First-principles data

| Crystal | Space group | System | Theory | Remark | Result |
|---|---|---|---|---|---|
| (110)-oriented Sn4MnTe5 surface | I4 | film thickness 6.9 Å | r²SCAN+rVV10 | not the ground state | maximum local spin moment 4.527 μB |
| Mn4C | Pm-3m | - | GGA-PBEsol | doubtful: a reported test of magnetic order or of stability may not show what is said of it | maximum local spin moment 3.136 μB |
| Sm6O6TeS2 | P-31m | - | rMS-RPBEl | - | maximum local spin moment 5.009 μB |
| V2HfO7 | Pa-3 | C-for-O substitution (C_O) (next to 2 V), 1 of 28 replaced | HSE | doubtful: two programs disagree under PBEsol | maximum local spin moment 0.993 μB |
| GdS2 | P21/c | (001) surface, 3.9 Å film | HISS | - | maximum local spin moment 7.004 μB |
| In2LaCsBr6 | R3 | neutral In vacancy (V_In) (site 1 of 2), 30 atoms/cell | r²SCAN | - | maximum local spin moment 0.378 μB |
| (010)-oriented GaNiAg2F8 surface | Cmmm | film thickness 7.4 Å | HSE | - | maximum local spin moment 1.685 μB |
| BaCuCrTe3 | P21/m | (010) surface, 4.2 Å film | HSE | - | maximum local spin moment 3.595 μB |
| B6PAs3Sb2 | P3m1 | neutral P vacancy (V_P), 48 atoms/cell | r²SCAN+D4 | doubtful: the cell, or its vacuum, may be too small for this result | maximum local spin moment 0.414 μB |
| CaNi4O8 | R-3m | - | r²SCAN | - | maximum local spin moment 1.686 μB |
| (010)-oriented RhCs4O4 surface | C2/m | film thickness 13.2 Å | HSE | - | maximum local spin moment 1.513 μB |
| TlKCl2 | R-3m | neutral H interstitial (H_i), 28 atoms/cell | mBJ | doubtful: differences from other cells or methods may come from unequal k-meshes, smearings or other settings | maximum local spin moment 0.439 μB |
| MgMnSi | P4/nmm | (100) surface, 3.8 Å film | HSEsol | doubtful: the result may owe much to the strain of another method's geometry | maximum local spin moment 3.530 μB |
| NiIrO4 | P2/c | - | HSE | - | maximum local spin moment 1.463 μB |
| CrAsTe | P213 | (001) surface, 6.3 Å film | r²SCAN | - | maximum local spin moment 3.267 μB |
| MoRb2KSe4 | I-42m | - | r²SCAN | - | maximum local spin moment 0.848 μB |
| CrMnCsF6 | P312 | - | GGA-PBEsol | - | maximum local spin moment 4.540 μB |
| VZnLa2O6 | R-3 | - | r²SCAN+rVV10 | - | maximum local spin moment 0.832 μB |
| Cr3Rb2CsSe6 | Cm | - | r²SCANh | - | maximum local spin moment 3.195 μB; RbCrSe2–CsCrSe2 mixing energy (R3m endmembers as reference) 4.292 meV per atom |
| (100)-oriented Bi2FeF8 surface | C2/m | film thickness 9.3 Å | HSE | - | maximum local spin moment 3.410 μB |
| Cd4FeOSe4 | I-4 | (100) surface, 13.6 Å film | HSE | - | maximum local spin moment 3.553 μB |
| BaCoF6 | R-3m | (11-20) surface, 7.3 Å film | r²SCAN+rVV10 | - | maximum local spin moment 3.447 μB |
| SnTiZr | - | thin (001)-oriented layer, ~8 Å thick, indexed on the ordered crystal's axes, outermost Sn replaced by Ga | HSE | - | maximum local spin moment 1.041 μB |
| PrSr2SbO6 | P21/c | - | PBEsol+SOC | doubtful | maximum local spin moment 1.773 μB; largest single-atom μ_orb (magnitude) 1.324 μB |